Simulation summary

In4Se3S (space group P3m1, no. 156)
functional: GW (G0W0 from PBE)
calculated band gap: 1.07 eV

Ba3Sn2 (space group P43212, no. 96), -1% uniaxial strain along [001]
functional: GGA-PBEsol
remark: doubtful: the k-points may have missed a band edge, or a crossing of bands
calculated band gap: 0.42 eV